Computed values

Calculations on ordered Zr₀.₅Ti₀.₅N [P4/mmm] with r²SCAN yield an energy of formation of -1.91 eV per atom.
With SCAN, we obtain for β-MoB2 [R-3m] a density of states within about 0.2 eV of the Fermi level of 0.300 states/eV per atom.